Simulation summary

| Compound | Space group | Case | Functional | Remark | Result |
|---|---|---|---|---|---|
| eta-carbide-type Pd2Zr4O | - | - | AM05 | doubtful | density of states within about 0.4 eV of the Fermi energy 0.971 states/eV per atom |
| V3MoO6 | R3 | - | WC | doubtful | calculated VBM–CBM gap 0.00 eV |
| Sb4Se3Te3 | C2/m | (010) surface, 8.3 Å film | GGA-PBE | - | ⟨dNN⟩ 2.691 Å; separation of the film's two opposite outermost atomic planes 8.887 Å; shortest nearest-neighbor distance 2.577 Å |
| Ga2ZnLi2Na4 | Cm | - | r²SCAN+D3(BJ) | doubtful: it includes the strain energy of another functional's geometry | E_form -0.05 eV atom⁻¹ |
| GaInAsSb | Pmm2 | neutral Sb antisite on the In site (Sb_In), 32-atom cell, from the pure elements | DFT-LDA | doubtful: it includes the strain energy of another functional's geometry | ΔEf 1.36 eV |
| Ga2SbBi | R3m | - | GGA-PBE | - | a-axis lattice constant 4.469 Å; unit-cell parameter c 21.93 Å; calculated density 6.175 g/cm^3; ⟨dNN⟩ 2.716 Å; shortest nearest-neighbor distance 2.694 Å |
| ordered Cs0.25K0.75Cl | Im-3m | - | DFT-LDA | - | G_VRH 15.36 GPa; Hill-averaged Young's modulus 38.87 GPa; Γ-point frequency of the computational cell's topmost phonon branch 182.1 1/cm; enthalpy of mixing ΔH_mix from the Pm-3m end members CsCl and KCl 36.05 meV atom⁻¹; Poisson's ratio (Voigt–Reuss–Hill average) 0.265; vL (polycrystal) 3.940 km s⁻¹ |
| ZrHfS2Se2 | Cm | nanosheet, 2 layers | HSE06@PBE | - | calculated smallest direct gap 1.583 eV |